1. oxygen interstitial at the TiN(111)/Si(111) interface, areal density 1.95 × 10¹⁴ cm⁻²: HSE06 (remark: another sort of site lies lower; the contact is strongly strained; a lone dopant may differ; an idealized interface; the same calculation in r2SCAN failed its lab check) segregation energy (from the interior of Si) -1.10 eV, segregation energy (from the interior of TiN) -6.74 eV, partition energy (inside TiN less inside Si) 5.64 eV
2. LaSF(001) [P4/nmm] with a Ca2Si(001) [Pnma] overlayer: r2SCAN+rVV10 with HSE06 band edges valence offset (film less substrate) 2.63 eV, conduction offset (film less substrate) 0.96 eV
3. Ge(001)/PtGe2(100) heterointerface with Ga atoms occupying Ge sites, areal density 1.55 × 10¹⁴ cm⁻²: HSE06 (remark: the contact is strongly strained; an idealized interface; the same calculation in r2SCAN failed its lab check) energy relative to the main interface site (in place of Ge, in the interior of Ge) 0.78 eV, energy relative to the main interface site (in place of Ge, in the third atomic layer of Ge) 0.81 eV, energy relative to the main interface site (in place of Ge, in the first atomic layer of PtGe2) 0.00 eV, energy relative to the main interface site (in place of Ge, in the interior of PtGe2) 0.19 eV
4. Pm-3m MgPd(100) on P21/c NdSe2(100): r2SCAN+rVV10 shortest distance across 2.41 Å, interface dipole -0.60 eV